crystal & system & functional & bond order (Wiberg) of the Hf–O linkage to the departing fragment & net atomic charge of the hafnium centre from intrinsic atomic orbitals [e] & leaving O atom charge (IAO) [e] \\
\hline
the transition state in the aqueous cleavage of the Hf-O bond of Hf(OH)3-OZr(OH)3 (a cluster model of doped or mixed HfO2) by acid hydrolysis with H3O⁺ & 3 further explicit waters, etchant at 1 mol/L, hydrolysis; at this point: Hf-O breaks & ωB97M-V/SMD//B3LYP-D4 & 0.06 & 1.83 & -0.83 \\